[PET-MAD-S 1.6 (machine-learned potential)] HfSn [#166], (112̄0) surface, 8.0 Å film: specific surface energy = 1.33 J/m²
[r²SCAN] Ti₃TaNbRu₅ [#6]: density of states within about 0.4 eV of the Fermi energy = 0.803 states/eV per atom, ΔE_mix vs. P2/m Ti₃Nb₂Ru₅ and P2/m Ti₃Ta₂Ru₅ = -0.298 meV per atom
[PBE+D3(BJ)] Ge2WCrTe6 [R3], sheet, 2 layers (remark: doubtful): density of states within about 0.2 eV of the Fermi energy = 0.363 states/eV per atom, spin polarization near EF = 40.40 %
[HSEsol] scheelite-type NaO₄I, (001) surface, 8.5 Å film: ionization energy = 9.60 eV